GaSb (space group F-43m), pure shear stress on the (111) plane in the [11-2] direction by HSE06 on r²SCAN geometries (remark: on a coarse k-mesh that may miss the band edges) => band gap at the r2SCAN maximum stress 0.00 eV